[PBEsol ΔSCF on r²SCAN+rVV10 geometries] dehydrated a-SiO2 (strained, exposed Si sites, 1.4 free OH nm⁻²), N atom (bonded to H, N and C) of intact adsorbed benzotriazole, coverage 0.69 per nm² (remark: not checked against measurements; one small patch, and a learned potential made the glass; the surface is metastable, as it has a lower form; less sure, as electrons probably drifted into a level that the hole pulls down): core-level N 1s binding-energy shift (relative to N bonded to H, C and N in gaseous benzotriazole) = 1.70 eV